compound & case & theory & remark & result \\
\hline
sigma-5 (310)[001] symmetric tilt grain boundary in fcc Rh with B impurity & solute coverage of one atom per 0.91 nm² & PBEsol & only its sign in r2SCAN was checked against measurements & Rice-Wang ΔW$_{sep}$ per solute, no solute migration to a better surface site after cleavage (< 0 embrittling) 0.17 eV \\
Si substituting for Cu at the (101)[010] symmetric tilt grain boundary in θ-CuAl2 & one solute atom per 0.92 nm² & PBEsol & not checked against measurements; a lower structure of the clean boundary exists & solute-induced change in the work of separation per solute atom in the Rice-Wang model, lowest-energy site on either fracture surface (negative = embrittling) -0.58 eV \\
C at the coincidence interface of Ir(111) with N-terminated TiN(111) & one solute atom per 1.02 nm², matched at 16:13 surface cells, rotated by 13.9°, TiN strained by 0.8% and 0.8% & PBEsol & the same calculation in r2SCAN missed its lab check; an idealized interface, with no sites tried inside the TiN & ΔW$_{sep}$ per solute atom (Rice-Wang), solute on the Ir fracture surface, negative for embrittlement -1.00 eV \\
sigma-5 (210)[001] symmetric tilt grain boundary in fcc Ir with Sn impurity & solute coverage of one atom per 0.83 nm² & PBEsol & only its sign in r2SCAN was checked against measurements; the fracture surfaces are metastable & solute-induced change in the work of separation per solute atom in the Rice-Wang model, lowest-energy site on either fracture surface (negative = embrittling) -2.25 eV \\